DFT results

Within DFT (r2SCAN), Zr₃PdZn₂ [#123] is found to have a total magnetic moment per atom of 0.00 Bohr magnetons per atom.

Zr₃Co₈In [#156] was studied in DFT (r2SCAN), where its total magnetic moment per atom equals 0.87 Bohr magnetons per atom.